crystal  symmetry  method  result
Na$_{2}$Pb(OH)$_{6}$  #148  r2SCAN+rVV10  electric field gradient V$_{zz}$ at O -11.6 ×10²¹ V/m²; asymmetry parameter of the electric field gradient at O 0.89; magnitude of C$_{Q}$(O) 7.20 MHz; highest pure quadrupole resonance frequency of oxygen 1.94 MHz; electric field gradient V$_{zz}$ at H 4.17 ×10²¹ V/m²; asymmetry parameter of the electric field gradient at H 0.08
Sc$_{6}$Ge$_{2}$As$_{3}$Te  #12  r2SCAN  electric field gradient V$_{zz}$ at Ge 6.48 ×10²¹ V/m²; asymmetry parameter of the electric field gradient at Ge 0.57; magnitude of C$_{Q}$(Ge) 30.7 MHz; highest pure quadrupole resonance frequency of germanium 4.98 MHz; electric field gradient V$_{zz}$ at Te 2.60 ×10²¹ V/m²; asymmetry parameter of the electric field gradient at Te 0.03